Calculations on PtCu<sub>3</sub> (space group Fmmm, no. 69) with PBEsol+SOC yield a density of states within about 0.4 eV of the Fermi level of 0.435 states/eV per atom.